Computed values

| formula | symmetry | case | theory | remark | density of states within about 0.2 eV of the Fermi level [states/eV per atom] |
|---|---|---|---|---|---|
| La2Ru4GeSb3 | P-4m2 | on the lattice of La2Ni4GeSb3 | revTPSS | doubtful | 0.656 |